MgZn3Se4 (P-43m), B on Mg's site, an ordered alloy by r2SCAN with HSE06 band edges + a hydrogenic model with r2SCAN's band mass (remark: the host's gap may be too narrow; this method missed its lab check) -> transition level above valence band (+1/0) 2.61 eV, transition level below conduction band (+1/0) 0.03 eV
first intermediate in the aqueous cleavage of the B-O bond of BF2-OSi(OH)3 (a cluster model of borosilicate glass) by H3PO4 with H3O⁺, 3 further explicit waters, etchant at 1 mol/L, its parts already together, associative path; at this point: adduct by B3LYP-D4/C-PCM -> B-O distance (bond to the leaving group) 1.428 Å
H diffusion along the Σ3(111)[1-10] symmetric tilt GB in fcc Ir by r²SCAN (remark: this method missed its lab check) -> migration barrier of the interstitial H (along [1-10]) 0.29 eV, migration barrier of the interstitial H (along [11-2]) 0.29 eV
Cl diffusion along the Σ13 (320)[001] symmetric tilt grain boundary in fcc Cu by r²SCAN (remark: this method missed its lab check) -> segregation energy from its most stable site in bulk Cu (negative if bound) -1.28 eV
rutile GeO2 (P42/mnm), Mo on Ge's site, charge 0, spin 1, about D2h symmetry, nucleus: Ge with 6 O at 1.88 to 1.90 Å, 3.45 Å from the atom with the most spin, mean of 4 alike by r2SCAN on HSE06 geometries (remark: the isotropic part lacks core polarization) -> isotropic ⁷³Ge hyperfine coupling a -6.08 MHz, axial ⁷³Ge hyperfine coupling b (A∥ = a + 2b) -0.19 MHz
the gas-phase abstraction ReF6 + CH3 → ReF5 + CH3F by transition-state theory with Eckart tunneling on CCSD(T)//ωB97X-D3(BJ) (remark: not checked against measurements; a large T1 diagnostic; strong spin-orbit coupling is left out; its basis overbinds saddles with such heavy atoms, so the barrier is probably too low) -> log10 of the rate constant in cm³ molecule⁻¹ s⁻¹ (100 °C, high-pressure limit) -17.1, log10 of the rate constant in cm³ molecule⁻¹ s⁻¹ (200 °C, high-pressure limit) -16.0, log10 of the rate constant in cm³ molecule⁻¹ s⁻¹ (300 °C, high-pressure limit) -15.3, log10 of the rate constant in cm³ molecule⁻¹ s⁻¹ (400 °C, high-pressure limit) -14.7
α-cristobalite SiO₂(101) surface with 4.9 single silanol groups per nm², band of the antisymmetric C-H stretch of CH3 bonded to C (6 modes per cell) at the reacting site after the step O-HfCl3* + tBuOH → O-HfCl2(OtBu)* + HCl (earlier: HfCl4 binds at O-H and loses Cl as HCl), cell covering 1.6 square nanometres by PBEsol (remark: not checked against measurements; the product may have lower forms) -> infrared intensity (per cell, field normal to the surface) 35 km/mol
barium-doped Hf₀.₅Zr₀.₅O₂, monoclinic P21/c polymorph, 3.12% cation-site substitution, 1.56% of O sites vacant as compensation, on a (001) polar-phase template at 0% epitaxial strain, in its own energetically favored orientation, one Zr₁₆Hf₁₅BaO₆₃ quasirandom configuration by HSE06 on r2SCAN+rVV10 geometries (remark: not checked against measurements) -> highest filled level relative to the polar Pca21 film's (aligned at the anions) 0.01 eV, lowest empty level relative to the polar Pca21 film's (aligned at the anions) 0.00 eV